Computed values

- AlSbSiO6 in P312: DFT (r2SCAN) formation energy -2.46 eV per atom